Calculated properties

## tetragonal ordered YCu2Ga0.5Al1.5 (P-4m2), neutral Ga-on-Y antisite, simulation box of 30 atoms
optPBE-vdW results
mean density of states in a window of roughly ±0.4 eV centred on EF: 0.448 states/eV per atom

## trigonal Ir-Rh-Ga compound Ir2RhGa6 (P-3m1)
DFT-r2SCAN results
mean density of states in a window of roughly ±0.4 eV centred on EF: 0.402 states/eV per atom

## ScNbPd14 (P4/mmm), Pt substituting for Pd (site 2 of 5), 1 in 28
r2SCAN+SOC results
mean density of states in a window of roughly ±0.4 eV centred on EF: 0.902 states/eV per atom

## HfPdAgAl (F-43m), Ge substituting for Al, 1 in 8
HSEsol results
mean density of states in a window of roughly ±0.4 eV centred on EF: 0.275 states/eV per atom

## tetragonal Ba2PdAg3Sb4 (barium palladium silver antimonide) (P-4m2), Cd incorporated on the Ag sublattice (4-fold site), 1/12 substitution
r2SCAN+SOC results
mean density of states in a window of roughly ±0.4 eV centred on EF: 0.394 states/eV per atom

## tetragonal SrCuO2, Si incorporated on the Cu sublattice, doped with 25% silicon
DFT-HSE06 results
mean density of states in a window of roughly ±0.4 eV centred on EF: 0.158 states/eV per atom

## MnRu4Ge3 (I4/mmm), Al substituting for Ge (14-fold site), 1 in 12
DFT-PBEsol results
mean density of states in a window of roughly ±0.4 eV centred on EF: 0.463 states/eV per atom
DOS spin polarization near EF: -0.54 %
total spin moment per cell: 0.124 μB
largest atomic spin magnetic moment: 2.976 μB

## rhombohedral Ta-V-Cr-Ga compound Ta3V3CrGa (R3)
v2-sregTM results
mean density of states in a window of roughly ±0.4 eV centred on EF: 1.027 states/eV per atom

## γ′-Fe3NiN, Cu incorporated on the Ni sublattice, 1/8 substitution
DFT-PBEsol results
mean density of states in a window of roughly ±0.4 eV centred on EF: 1.152 states/eV per atom
DOS spin polarization near EF: -36.23 %
total spin moment per cell: 51.63 μB
largest atomic spin magnetic moment: 1.860 μB

## tetragonal Nb3Si2 (niobium silicide) (P4/mbm), Ni incorporated on the Nb sublattice (6-fold site), 1/18 substitution
DFT (LDA) results
mean density of states in a window of roughly ±0.4 eV centred on EF: 0.534 states/eV per atom

## rhombohedral Ti-Mo-Ru compound Ti3Mo3Ru7 (R3m), W incorporated on the Mo sublattice (next to 4 Mo and 12 Ru), 1/12 substitution
DFT-HSE06 results
mean density of states in a window of roughly ±0.4 eV centred on EF: 0.721 states/eV per atom

## trigonal C4 Mo1 Si2 Ta1 (P3m1), Sb incorporated on the Ta sublattice, 1/4 substitution
DFT (LDA) results
mean density of states in a window of roughly ±0.4 eV centred on EF: 0.352 states/eV per atom

## La4AgAuSi4 (Cm)
HSEsol results
mean density of states in a window of roughly ±0.4 eV centred on EF: 0.509 states/eV per atom

## tetragonal ordered ZrTiGe0.5Si0.5 (P4mm), neutral Ti-on-Zr antisite (next to 1 Ge and 4 Si), simulation box of 24 atoms
vdW-DF-cx results
mean density of states in a window of roughly ±0.4 eV centred on EF: 0.854 states/eV per atom

## SrMgInAl2 (Imm2), neutral O interstitial, 25-atom cell
DFT-HSE06 results
mean density of states in a window of roughly ±0.4 eV centred on EF: 0.229 states/eV per atom

## cubic Fe11Si5 (iron silicide) (Pm-3m)
DFT-HSE06 results
mean density of states in a window of roughly ±0.4 eV centred on EF: 0.406 states/eV per atom
DOS spin polarization near EF: -46.50 %
largest atomic spin magnetic moment: 3.081 μB